DFT results

crystal  case  method  remark  Eb(N) at constant q = 0 (vs. free N atom, Eb > 0 means bound) [eV]  Eb(N) at constant q = -1 (vs. free N atom, Eb > 0 means bound) [eV]  binding energy (positive if bound) relative to a free N atom (Fermi level at the CBM of monoclinic HfO2) [eV]
oxygen vacancy with an added nitrogen atom near the interface of monoclinic HfO₂(001) deposited on amorphous SiO₂  0.5 Å from interface 2 in m-HfO₂  HISS  one site in one model; not checked against measurements  5.95  9.02  9.00